DFT results

Ni2FeGeO6 in R3, Al_Ge center, on 1 of 4 sublattice sites; r2SCAN meta-GGA; cell parameter a 4.919 angstrom; cell parameter along the c axis 13.50 angstrom; average of the 6 shortest interatomic distances from the doping site 1.913 angstrom; relative variation of the volume per atom -0.953 %